First-principles data

PBEsol+DMFT at 600 K with a fixed double counting, paramagnetic gives trigonal C1 Ga1 Ti1 V1 (space group P-3m1) an E_g (DMFT, paramagnetic) of 0.0 eV, a correlation-induced mass enhancement calculated with DMFT of 1.19, a γ_DMFT per f.u. of 4.2 mJ/(mol K²), a max. local √⟨m_z²⟩ (DMFT) of 1.81 Bohr magnetons and a largest long-lived local moment of the paramagnet along a single axis from dynamical mean-field theory of 0.12 Bohr magnetons.
r2SCAN+DMFT at 600 K with a fixed double counting, paramagnetic gives tetragonal iron trialuminide (FeAl3) (space group P4/mmm) (double counting: fixed, bands: r2scan, kelvin: 600) an E_g (DMFT, paramagnetic) of 0.0 eV, a local magnetic moment at long times in dynamical mean-field theory of 0.40 Bohr magnetons and a max. local √⟨m_z²⟩ (DMFT) of 1.65 Bohr magnetons.